First-principles data

With PBE, we obtain for alpha-GeTe in R3m a bulk modulus K of 32 GPa. Measurements on it find a bulk modulus of 49.9 GPa.
Calculations on Ni7Co2Fe2Mn in P-4m2 with MACE-MPA-0 (machine-learned potential) yield a bulk modulus K of 192 GPa.